Simulation summary

HSEsol run on CaSn2S3 (space group No. 139), (110) face, d_slab = 5.7 Å finished: conduction band minimum below the vacuum level = 2.45 eV
r²SCAN run on Sr2CaI6, neutral I vacancy (next to 3 Sr) in a sheet, 45-atom cell (remark: doubtful) finished: conduction band minimum below the vacuum level = 2.77 eV
PBEsol run on B4PAs2Sb (space group No. 8), (010) face, d_slab = 6.8 Å finished: conduction band minimum below the vacuum level = 4.87 eV
PBEsol run on Ag2TeS3 (space group No. 9), (010) face, d_slab = 11.4 Å finished: conduction band minimum below the vacuum level = 3.79 eV
r²SCAN run on Ca2MgSe3 (space group Immm), (100) surface, 6.1 Å film finished: conduction band minimum below the vacuum level = 3.37 eV
HSE03 run on Mg2ZnN2 (space group No. 139), (110) face, d_slab = 6.6 Å finished: conduction band minimum below the vacuum level = 3.14 eV
r²SCAN run on MgAs2O6 (space group No. 162), (11-20) face, d_slab = 7.2 Å finished: conduction band minimum below the vacuum level = 5.45 eV
r2SCAN+D4 run on LuSbI6 (space group No. 5), sheet, 1 monolayer finished: conduction band minimum below the vacuum level = 3.46 eV
optB86b-vdW run on Pb3S2Br2, (001) film, roughly 8 angstroms thick, using the ordered phase's crystallographic axes finished: conduction band minimum below the vacuum level = 3.85 eV
PBEsol run on SrGeOSe2 (space group P212121), (100) surface, 7.0 Å film finished: conduction band minimum below the vacuum level = 3.25 eV
PBEsol run on MgSnSi2O6, sheet (remark: doubtful) finished: conduction band minimum below the vacuum level = 0.95 eV
HSE06 run on hashemite (BaCrO4), (100) face, d_slab = 13.5 Å finished: conduction band minimum below the vacuum level = 2.54 eV
PBEsol run on NiTa2O6 (space group P42/mnm), (100) surface, 7.1 Å film finished: conduction band minimum below the vacuum level = 6.36 eV
rev-vdW-DF2 run on TaSe2H (space group No. 160), sheet, 1 monolayer finished: conduction band minimum below the vacuum level = 3.86 eV
HSE06 run on Mg2Zn3STe4 (space group R3m), (11-20) surface, 4.3 Å film finished: conduction band minimum below the vacuum level = 2.68 eV
r²SCAN run on TiMn2O6 (space group No. 162), (10-10) face, d_slab = 8.3 Å (remark: not the ground state) finished: conduction band minimum below the vacuum level = 5.52 eV
SOGGA run on RbSrCl3 (space group Pnma), (100) surface, 7.9 Å film finished: conduction band minimum below the vacuum level = 2.09 eV
optB88-vdW run on SrS2 (space group C2/c), (010) surface, 9.0 Å film finished: conduction band minimum below the vacuum level = 2.94 eV
vdW-DF-C09 run on AuInTe2, neutral point defect V_Au in a sheet, supercell size: 32 atoms finished: conduction band minimum below the vacuum level = 4.74 eV
HSE06 run on MgZrN2 (space group No. 141), (101) face, d_slab = 4.0 Å (remark: doubtful) finished: conduction band minimum below the vacuum level = 1.96 eV
TM run on ZnTiO3 (space group No. 2), (001) face, d_slab = 10.0 Å finished: conduction band minimum below the vacuum level = 4.16 eV
HSE06+D3(BJ) run on Pt3TeS2Se3 (space group Cm), sheet, 1 layer (remark: doubtful) finished: conduction band minimum below the vacuum level = 4.00 eV
SOGGA run on CuBiS2 (space group No. 166), (11-20) face, d_slab = 10.4 Å finished: conduction band minimum below the vacuum level = 4.22 eV
HSE06 run on ScInS3, point defect La_Sc in a sheet, site fraction 1/4 (remark: doubtful) finished: conduction band minimum below the vacuum level = 4.00 eV
HSE06 run on PtS2 (space group Fd-3m), (001) surface, 12.5 Å film finished: conduction band minimum below the vacuum level = 5.23 eV
HISS run on Cd2OS (space group Cm), (010) surface, 7.7 Å film finished: conduction band minimum below the vacuum level = 4.13 eV
r2SCAN+D3(BJ) run on RbNaMgO2 (space group No. 15), (001) face, d_slab = 4.6 Å finished: conduction band minimum below the vacuum level = 1.52 eV
LAK run on KNaGe2As2 (space group P3m1), (11-20) surface, 7.6 Å film finished: conduction band minimum below the vacuum level = 2.52 eV
PBEsol run on LiSrAs (space group No. 62), (010) face, d_slab = 11.2 Å finished: conduction band minimum below the vacuum level = 2.03 eV
PBEsol run on TlCl (space group Fm-3m), (110) surface, 11.2 Å film finished: conduction band minimum below the vacuum level = 3.31 eV
r2SCAN+SOC run on GeSiC2 (space group No. 40), (100) face, d_slab = 7.9 Å finished: conduction band minimum below the vacuum level = 4.71 eV
r2SCAN+rVV10 run on ScBi4SbTe9 (space group Cm), sheet, 1 layer (remark: doubtful) finished: conduction band minimum below the vacuum level = 4.31 eV